Calculated properties

compound & case & method & remark & result \\
\hline
gaseous NbCl5(AsH3)⁻ & doublet, anion of: (arsine)pentachloroniobium & ωB97X-D3(BJ) & - & net Hirshfeld charge on the Nb atom 0.49 e; lowest Hirshfeld partial charge on any Cl atom -0.36 e; most positive Cl net atomic charge by Hirshfeld partitioning -0.28 e; Hirshfeld charge on the arsine ligand 0.10 e; Hirshfeld spin density on Nb 0.78; lowest Hirshfeld spin population among the chlorine atoms 0.00 \\
gaseous Nb(NH2)5⁻ & doublet, anion of: pentaamidoniobium & ωB97X-D3(BJ) & - & net Hirshfeld charge on the Nb atom 0.65 e; least positive Hirshfeld partial charge on an amido (NH2) ligand -0.34 e; highest Hirshfeld charge on an NH2 ligand -0.30 e; Hirshfeld spin density on Nb 0.82; lowest spin population (Hirshfeld) on an individual amido ligand 0.00; maximum Hirshfeld spin population on a single amido ligand 0.04 \\
gaseous Nb(OEt)2⁺ & triplet, cation of: diethoxoniobium & ωB97X-D3(BJ) & - & net Hirshfeld charge on the Nb atom 0.98 e; Hirshfeld charge on each ethoxo ligand 0.01 e; Hirshfeld spin density on Nb 1.94; Hirshfeld spin population on each ethoxo ligand 0.03 \\
gaseous Nb(OMe) & name: methoxoniobium & ωB97X-D3(BJ) & - & net Hirshfeld charge on the Nb atom 0.23 e; Hirshfeld charge of the OMe group -0.24 e; Hirshfeld spin density on Nb 3.91; Hirshfeld spin pop. on OMe 0.09 \\
gaseous Nb(NH2)4⁻ & triplet, anion of: tetraamidoniobium & ωB97X-D3(BJ) & a ground state's spin is unsure; the ion is at best metastable & net Hirshfeld charge on the Nb atom 0.45 e; stockholder (Hirshfeld) charge on each amido group -0.36 e; Hirshfeld spin density on Nb 1.66; ρ$_{spin}$(Hirshfeld) per NH₂ ligand 0.09 \\
gaseous Nb(OH)⁺ & quartet, cation of: hydroxoniobium & ωB97X-D3(BJ) & - & net Hirshfeld charge on the Nb atom 1.02 e; OH group charge (Hirshfeld) -0.02 e; Hirshfeld spin density on Nb 2.99; Hirshfeld spin population on the hydroxo ligand 0.01 \\
gaseous NbCl4(SMe)⁻ & doublet, anion of: tetrachloro(methanethiolato)niobium & ωB97X-D3(BJ) & - & net Hirshfeld charge on the Nb atom 0.53 e; lowest Hirshfeld partial charge on any Cl atom -0.36 e; most positive Cl net atomic charge by Hirshfeld partitioning -0.29 e; Hirshfeld charge on the methanethiolato ligand -0.25 e; Hirshfeld spin density on Nb 0.80; lowest Hirshfeld spin population among the chlorine atoms 0.01 \\
gaseous Nb(NtBu)Cl & name: (tert-butylimido)chloroniobium & ωB97X-D3(BJ) & - & net Hirshfeld charge on the Nb atom 0.53 e; Hirshfeld charge of the tert-butylimido group -0.24 e; net Hirshfeld charge on the Cl atom -0.29 e; Hirshfeld spin density on Nb 1.98; Hirshfeld spin population of the tert-butylimido group -0.03; Hirshfeld spin density on Cl 0.06 \\
gaseous NbS & name: niobium monosulfide & ωB97X-D3(BJ) & - & net Hirshfeld charge on the Nb atom 0.36 e; net Hirshfeld charge on the S atom -0.36 e; Hirshfeld spin density on Nb 3.09; Hirshfeld spin density on S -0.09 \\
gaseous NbO(OH)2⁺ & singlet, cation of: dihydroxooxoniobium & ωB97X-D3(BJ) & - & net Hirshfeld charge on the Nb atom 1.38 e; Hirshfeld charge of the lone O atom attached to the central Nb atom -0.28 e; Hirshfeld partial charge of each hydroxide ligand -0.05 e \\
gaseous Nb(SH)2⁺ & triplet, cation of: bis(sulfanyl)niobium & ωB97X-D3(BJ) & - & net Hirshfeld charge on the Nb atom 0.87 e; Hirshfeld fragment charge per hydrosulfido ligand 0.06 e; Hirshfeld spin density on Nb 1.94; Hirshfeld spin population on each sulfanyl ligand 0.03 \\
gaseous Nb(NtBu)H2 & name: (tert-butylimido)dihydridoniobium & ωB97X-D3(BJ) & - & net Hirshfeld charge on the Nb atom 0.60 e; Hirshfeld charge of the tert-butylimido group -0.21 e; q$_{Hirshfeld}$ of each terminal H on the central Nb -0.20 e; Hirshfeld spin density on Nb 1.02; Hirshfeld spin population of the tert-butylimido group -0.03; Hirshfeld spin population on each terminal H atom bonded to the central Nb 0.01 \\
gaseous NbCl5(PH3) & name: pentachloro(phosphine)niobium & ωB97X-D3(BJ) & - & net Hirshfeld charge on the Nb atom 0.66 e; lowest Hirshfeld partial charge on any Cl atom -0.19 e; most positive Cl net atomic charge by Hirshfeld partitioning -0.14 e; phosphine ligand charge (Hirshfeld) 0.23 e \\
gaseous NbF5⁻ & doublet, anion of: niobium pentafluoride & ωB97X-D3(BJ) & - & net Hirshfeld charge on the Nb atom 0.79 e; lowest Hirshfeld partial charge on any F atom -0.40 e; most positive F net atomic charge by Hirshfeld partitioning -0.31 e; Hirshfeld spin density on Nb 0.83; lowest Hirshfeld spin population among the fluorine atoms 0.00; max. Hirshfeld spin on any one F atom 0.06 \\
gaseous NbMe3 & name: trimethylniobium & ωB97X-D3(BJ) & - & net Hirshfeld charge on the Nb atom 0.65 e; least positive partial charge on a single methyl ligand from Hirshfeld population analysis -0.24 e; highest signed partial charge on one Me ligand (Hirshfeld partitioning) -0.20 e; Hirshfeld spin density on Nb 1.85; lowest Hirshfeld spin population among the CH3 ligands 0.03; highest methyl ligand spin population (Hirshfeld) 0.07 \\
gaseous NbO(OMe)3⁻ & doublet, anion of: trimethoxooxoniobium & ωB97X-D3(BJ) & - & net Hirshfeld charge on the Nb atom 0.72 e; Hirshfeld charge of the lone O atom attached to the central Nb atom -0.55 e; lowest net charge (Hirshfeld) on an individual methoxido ligand -0.39 e; highest Hirshfeld charge on a methoxy ligand -0.38 e; Hirshfeld spin density on Nb 0.78; Hirshfeld spin population on the terminal O atom bonded to the central Nb 0.03 \\